Calculations on La2Ni2GeSi (P-6m2) with PBEsol yield a bulk modulus of 97 GPa.
Calculations on SnPb2SiO8 (No. 71) with SevenNet-l3i5 (machine-learned potential) (remark: doubtful: the cell is unstable against strain in DFT) yield a bulk modulus of 146 GPa.
Calculations on LaInGaAl2 (Cmcm) with PBEsol yield a bulk modulus of 71 GPa.
With PET-OMat-S (machine-learned potential), we obtain for the cadmium hafnium nitride CdHfN2 (No. 141) a bulk modulus of 171 GPa.
With PBEsol, we obtain for the copper tin antimonide Cu5SnSb (No. 123) a bulk modulus of 113 GPa.
With PET-MAD-S 1.6 (machine-learned potential), we obtain for CsRbCaCl2Br2 (No. 107) a bulk modulus of 18 GPa.
Calculations on the nickel platinum boride Ni5PtB6 (No. 8) with PBEsol yield a bulk modulus of 211 GPa.
Calculations on Cu2InAlOSe3 (No. 1) with MACE-MPA-0+D3(BJ) (machine-learned potential) yield a bulk modulus of 62 GPa.